Crystal & Case & Functional & Remark & Result \\
\hline
amorphous La2O3 & reaction La-O + HBr → La-Br + H-O of one molecule with one La-O bond, at one 2.41 Å bond picked as typical, with the attacked La bonded to 6 O, and the leaving O to 4 La at angles of 95°, 98° and 110° to the bond, in the product & r2SCAN+rVV10 & a learned potential made the glass; other bonds change too; the molecule falls apart with no barrier; the attacked bond doesn't fully break & distance of the departing oxygen atom from the attacked lanthanum atom 2.67 angstrom; distance between the attacked La and the Br of the molecule 3.09 angstrom; Br–H distance (Br from the molecule, H the transferred atom) 2.25 angstrom; distance between the leaving O and the transferred H 0.97 angstrom \\
glassy LaAlO$_3$ & reaction La-O + CH3OH → La-OCH3 + H-O of one molecule with one La-O bond, one representative 2.33 Å bond, the attacked lanthanum having 7 O neighbours and the leaving O having 1 Al and 2 La neighbours at 98° and 131° from the bond, in the reacted configuration & r2SCAN+rVV10 & a learned potential made the glass; other bonds change too; the attacked bond doesn't fully break & distance of the departing oxygen atom from the attacked lanthanum atom 2.62 angstrom; distance between the attacked La and the O of the molecule 2.74 angstrom; O–H distance (O from the molecule, H the transferred atom) 3.22 angstrom; distance between the leaving O and the transferred H 0.97 angstrom \\
glassy La$_2$Hf$_2$O$_7$ & reaction La-O + HF → La-F + H-O of one molecule with one La-O bond, single 2.39 Å bond chosen for a low TS, attacked La in LaO_8 coordination, leaving O in OHf_1La_2 coordination with angles of 100° and 115° to the bond, in the product & r2SCAN+rVV10 & a learned potential made the glass; other bonds change too; the molecule falls apart with no barrier; the attacked bond doesn't fully break & distance of the departing oxygen atom from the attacked lanthanum atom 2.58 angstrom; distance between the attacked La and the F of the molecule 2.94 angstrom; F–H distance (F from the molecule, H the transferred atom) 1.64 angstrom; distance between the leaving O and the transferred H 0.99 angstrom \\